| formula | case | method | remark | result |
|---|---|---|---|---|
| Si(111), with one H on each top Si atom | etch step (*Si)SiF3 → *SiF + SiF2(g) (SiF2 leaving), 1.15 nm² cell | transition-state theory on ωB97M-V//r2SCAN+rVV10 with a CCSD(T) cluster correction | r2SCAN+rVV10 missed its lab check on barriers; the products lie above the transition state | log10 of the barrier-crossing rate constant in s⁻¹ at 25 °C -26.4; log10 of the barrier-crossing rate constant in s⁻¹ at 250 °C -9.4; log10 of the barrier-crossing rate constant in s⁻¹ at 600 °C -0.3 |
| amorphous SiO2 with 4.1 OH per nm² | etch step (*O)2SiF2 + HF(g) + HF(g) → (*O)SiF3 + *OH + HF(g) (HF breaking the Si-O back bond, with a second HF as the proton's relay; once the site has reacted with 1 HF), at a site where one Si atom starts bonded to F at 1.57, F at 1.57, O at 1.61, O at 1.61 Å, 1.45 nm² cell | transition-state theory on HSE06-D3(BJ)//r2SCAN+rVV10 | r2SCAN+rVV10 missed its lab check on barriers; one patch of a glass that a learned potential made; one site of one small amorphous model; the surface is metastable, as it has a lower form | log10 of the rate coefficient in s⁻¹ for crossing the activation barrier from the adsorbed state, 25 °C -10.9; log10 of the rate coefficient in s⁻¹ for crossing the activation barrier from the adsorbed state, 250 °C -1.3; log10 of the rate coefficient in s⁻¹ for crossing the activation barrier from the adsorbed state, 600 °C 3.8 |
| clean Si(001)-(2×1) | reaction Sn (adatom) + Si (top layer) → Sn (top layer) + Si (adatom) (an adatom's exchange into the top layer), 2.36 nm² cell | transition-state theory on r2SCAN+rVV10 | not checked against measurements; a bare dimer is flat rather than buckled in some state; a structure isn't fully relaxed; its electronic state is in doubt | log₁₀ of the first-order rate constant for barrier crossing at 400 °C, in s⁻¹ 3.9; log₁₀ of the first-order rate constant for barrier crossing at 600 °C, in s⁻¹ 6.0; log₁₀ of the first-order rate constant for barrier crossing at 800 °C, in s⁻¹ 7.3; log₁₀ of the first-order rate constant for barrier crossing at 1000 °C, in s⁻¹ 8.2 |
| Si0.5Ge0.5(100)-(2×1) with its dimer atoms each bearing one H | etch step (*Ge)GeF3 + HF(g) + H2O(g) → *GeH + GeF4(g) + H2O(g) (HF breaking the last Ge-Ge back bond, with H2O as the proton's relay; once the site has reacted with 2 HF), 1.22 nm² cell | transition-state theory on HSE06-D3(BJ)//r2SCAN+rVV10 | r2SCAN+rVV10 missed its lab check on barriers; one random arrangement of the alloy | log10 of the rate coefficient in s⁻¹ for crossing the activation barrier from the adsorbed state, 25 °C -25.3; log10 of the rate coefficient in s⁻¹ for crossing the activation barrier from the adsorbed state, 250 °C -9.7; log10 of the rate coefficient in s⁻¹ for crossing the activation barrier from the adsorbed state, 600 °C -1.4 |
| amorphous Si3N4 with 4.3 NH2 and 4.3 NH per nm² | reaction N-H* + HfCl4 → N-HfCl3* + HCl (first ligand exchange), 1.16 nm² cell | transition-state theory on RPBE//r2SCAN+rVV10 | r2SCAN+rVV10 missed its lab check on barriers; a lower path may exist; its edge-sharing tetrahedra may be unusually reactive; one patch of a glass that a learned potential made; the products lie above the transition state | lg(k/s⁻¹), adsorbed state → TS, at 100 °C 0.0; lg(k/s⁻¹), adsorbed state → TS, at 200 °C 2.8; lg(k/s⁻¹), adsorbed state → TS, at 300 °C 4.7; lg(k/s⁻¹), adsorbed state → TS, at 400 °C 6.0 |
| otherwise H-covered 4H-SiC(000-1) with bilayer steps | reaction CH3* + H* → CH4(g) (recombinative desorption) at two neighbouring atoms of a step's edge (Si-CH3 and Si-H), 2.62 nm² cell | transition-state theory on rev-vdW-DF2//r2SCAN+rVV10 | r2SCAN+rVV10 missed its lab check on barriers; a spin crossing wasn't calculated; a state with two lone dangling bonds may have a lower, spin-polarized form | log₁₀ of the first-order rate constant for barrier crossing at 1100 °C, in s⁻¹ 1.7; log₁₀ of the first-order rate constant for barrier crossing at 1350 °C, in s⁻¹ 3.6; log₁₀ of the first-order rate constant for barrier crossing at 1600 °C, in s⁻¹ 4.9 |